Calculated properties

Q: What does harmonic transition-state theory on rev-vdW-DF2 give for Si2H6* dissociation to 2 SiH3* on Ru(0001) pre-covered with 5.9 Cl atoms/nm² (simulation cell of 1.02 nm² in the surface plane) (remark: this method missed its lab check on clean surfaces' barriers; the barrier may be too low, as DFT didn't follow the whole path)?
A: The common logarithm of the rate constant of the back reaction in s⁻¹ per site, at 300 °C and unit coverages is 0.8 and the log10 of the reactive sticking coefficient at 300 °C, neglecting site blocking by the layer is 0.0.